Pd2PtF6 (P42/mnm) | DFT (r2SCAN) | atomic volume: 14.3 A^3/atom